At the B2GP-PLYP-D3(BJ)//ωB97X-D3(BJ) level, the gas-phase dissociative electron attachment e⁻ + InMeI2 → InI2⁻ + CH3 (remark: not checked against measurements) shows a 0 K thermochemical threshold energy of -0.85 eV.

According to r2SCAN-D4//ωB97X-D3(BJ), the reaction CH$_{3}$I(g) + e⁻ → CH$_{2}$I⁺(g) + H⁻(g) + e⁻ (remark: not checked against measurements) has a 0 K thermochemical threshold energy of 11.92 eV.

According to r2SCAN-D4//ωB97X-D3(BJ), the gas-phase ion-pair formation e⁻ + SiMe2I2 → SiMeI2⁺ + CH3⁻ + e⁻ (remark: not checked against measurements) has a 0 K thermochemical threshold energy of 10.60 eV.

According to PBE0-D3(BJ)//ωB97X-D3(BJ), the gas-phase DI channel e⁻ + PtOCl → 2e⁻ + PtO⁺ + Cl (remark: not checked against measurements; a ground state's spin is unsure) has a 0 K thermochemical threshold energy of 13.17 eV.

At the CCSD(T)//ωB97X-D3(BJ) level, the TiH + Cl⁻ channel of DEA to gaseous TiHCl (remark: not checked against measurements) shows a 0 K thermochemical threshold energy of 1.48 eV.

According to PBE0-D3(BJ)//ωB97X-D3(BJ), the gas-phase dissociative ionization e⁻ + nHexNH2 → CH3CH2CH2CH2CH2CH2⁺ (rearranged) + NH2 + 2 e⁻ (parent molecule: hexylamine) has a 0 K thermochemical threshold energy of 10.33 eV.

According to ωB97M-V//ωB97X-D3(BJ), the gas-phase dissociative electron attachment e⁻ + Hf(CF3)(OMe)3 → Hf(OMe)3 + CF3⁻ (remark: not checked against measurements) has a 0 K thermochemical threshold energy of 1.80 eV.

According to CCSD(T)//ωB97X-D3(BJ), dissociative electron attachment to gas-phase MoCl$_{3}$ yielding MoCl$_{2}$⁻ + Cl (remark: not checked against measurements) has a 0 K thermochemical threshold energy of 1.48 eV.

According to CCSD(T)//ωB97X-D3(BJ), formation of the C$_{6}$H$_{6}$⁺ fragment ion via e⁻ + W(C$_{6}$H$_{6}$) → W + C$_{6}$H$_{6}$⁺ + 2e⁻ in the gas phase (remark: not checked against measurements; a large triples correction; a ground state's spin is unsure) has a 0 K thermochemical threshold energy of 11.38 eV.

According to ωB97M-V//ωB97X-D3(BJ), the gas-phase dissociative electron attachment e⁻ + SiH3Et → SiH2Et + H⁻ (remark: not checked against measurements) has a 0 K thermochemical threshold energy of 3.20 eV.

According to r2SCAN-D4//ωB97X-D3(BJ), the gas-phase ion-pair formation e⁻ + MgCp(SMe) → Mg(SMe)⁺ + Cp⁻ + e⁻ (remark: not checked against measurements) has a 0 K thermochemical threshold energy of 8.85 eV.

At the B2GP-PLYP-D3(BJ)//ωB97X-D3(BJ) level, the polar dissociation of an isolated Ni(CO)$_{2}$ molecule to Ni(CO)⁻ and CO⁺ by electron impact (remark: not checked against measurements) shows a 0 K thermochemical threshold energy of 15.41 eV.

At the PBE0-D3(BJ)//ωB97X-D3(BJ) level, the gas-phase dissociative ionization e⁻ + Ti(NMe2)3 → Ti(NMe2)2 + NMe2⁺ + 2 e⁻ (remark: not checked against measurements; a ground state's spin is unsure; the ion is taken intact, though it has a lower isomer) shows a 0 K thermochemical threshold energy of 12.12 eV.

At the B2GP-PLYP-D3(BJ)//ωB97X-D3(BJ) level, the gas-phase dissociative electron attachment e⁻ + RuCp(SiH3)(CO)2 → RuCp(CO)2⁻ + SiH3 (remark: not checked against measurements) shows a 0 K thermochemical threshold energy of 1.19 eV.

According to B2GP-PLYP-D3(BJ)//ωB97X-D3(BJ), the MoO$_{2}$Cl(OH$_{2}$) + Cl⁺ + 2e⁻ channel in the electron ionization of gas-phase MoO$_{2}$Cl$_{2}$(OH$_{2}$) (remark: not checked against measurements) has a 0 K thermochemical threshold energy of 16.66 eV.

According to PBE0-D3(BJ)//ωB97X-D3(BJ), the gas-phase dissociative electron attachment e⁻ + Nb(NtBu)Br2 → Nb(NtBu)Br + Br⁻ (remark: not checked against measurements) has a 0 K thermochemical threshold energy of 1.01 eV.

According to PBE0-D3(BJ)//ωB97X-D3(BJ), the gas-phase dissociative electron attachment e⁻ + LaHEt2 → LaHEt + C2H5⁻ (remark: not checked against measurements) has a 0 K thermochemical threshold energy of 2.98 eV.

According to PBE0-D3(BJ)//ωB97X-D3(BJ), the gas-phase dissociative ionization e⁻ + SiCl(NMe2)2 → Si(NMe2)2⁺ + Cl + 2 e⁻ (remark: not checked against measurements) has a 0 K thermochemical threshold energy of 10.39 eV.

According to ωB97M-V//ωB97X-D3(BJ), the gas-phase dissociative ionization e⁻ + BMe(OEt) → B(OEt)⁺ + CH3 + 2 e⁻ (remark: not checked against measurements) has a 0 K thermochemical threshold energy of 11.11 eV.

At the PBE0-D3(BJ)//ωB97X-D3(BJ) level, the gas-phase ion-pair formation e⁻ + Pt(MeCp) → Pt⁻ + MeCp⁺ + e⁻ (remark: not checked against measurements; a ground state's spin is unsure) shows a 0 K thermochemical threshold energy of 8.63 eV.

According to ωB97M-V//ωB97X-D3(BJ), the CHFCN + F⁻ channel of DEA to gaseous CHF$_{2}$CN (parent molecule: difluoroacetonitrile) (remark: not checked against measurements) has a 0 K thermochemical threshold energy of 1.21 eV.

According to PBE0-D3(BJ)//ωB97X-D3(BJ), the gas-phase dissociative ionization e⁻ + MoCl5(OMe2) → MoCl5⁺ + Me2O + 2 e⁻ (remark: not checked against measurements) has a 0 K thermochemical threshold energy of 9.77 eV.

At the B2GP-PLYP-D3(BJ)//ωB97X-D3(BJ) level, the gas-phase dissociative ionization e⁻ + NHMe → CH3⁺ + NH + 2 e⁻ (parent molecule: methylaminyl radical) (remark: not checked against measurements) shows a 0 K thermochemical threshold energy of 13.00 eV.

At the ωB97M-V//ωB97X-D3(BJ) level, the gas-phase dissociative electron attachment e⁻ + BH(NHMe)2 → BH(NHMe) + NHMe⁻ (remark: not checked against measurements) shows a 0 K thermochemical threshold energy of 4.91 eV.

According to CCSD(T)//ωB97X-D3(BJ), the gas-phase dissociative ionization e⁻ + AlHPh → AlPh + H⁺ + 2 e⁻ (remark: not checked against measurements) has a 0 K thermochemical threshold energy of 15.55 eV.

According to PBE0-D3(BJ)//ωB97X-D3(BJ), the reaction TaH$_{2}$F$_{2}$(g) + e⁻ → TaHF$_{2}$⁺(g) + H⁻(g) + e⁻ (remark: not checked against measurements) has a 0 K thermochemical threshold energy of 10.51 eV.

At the r2SCAN-D4//ωB97X-D3(BJ) level, the gas-phase DI channel e⁻ + InHFCl → 2e⁻ + InHF⁺ + Cl (remark: not checked against measurements) shows a 0 K thermochemical threshold energy of 11.64 eV.

According to CCSD(T)//ωB97X-D3(BJ), the SiH(SH) + H⁻ channel of DEA to gaseous SiH$_{2}$(SH) (remark: not checked against measurements) has a 0 K thermochemical threshold energy of 1.54 eV.

At the PBE0-D3(BJ)//ωB97X-D3(BJ) level, loss of neutral CF$_{3}$ on electron ionization of gas-phase P(CF$_{3}$) to leave P⁺ and 2 free electrons (remark: not checked against measurements) shows a 0 K thermochemical threshold energy of 13.12 eV.

According to B2GP-PLYP-D3(BJ)//ωB97X-D3(BJ), the gas-phase ion-pair formation e⁻ + GeO2 → GeO⁺ + O⁻ + e⁻ (remark: not checked against measurements) has a 0 K thermochemical threshold energy of 12.57 eV.

At the ωB97M-V//ωB97X-D3(BJ) level, the gas-phase dissociative ionization e⁻ + AlMe2(OH2) → AlMe2⁺ + H2O + 2 e⁻ (remark: not checked against measurements) shows a 0 K thermochemical threshold energy of 6.49 eV.

At the B2GP-PLYP-D3(BJ)//ωB97X-D3(BJ) level, the gas-phase dissociative ionization e⁻ + HNsBu2 → CH3CH2CH(CH3)NHC(CH3)CH2CH3 + H⁺ + 2 e⁻ (parent molecule: di-sec-butylamine) (remark: this method's mean absolute error is over its lab check's limit) shows a 0 K thermochemical threshold energy of 17.30 eV.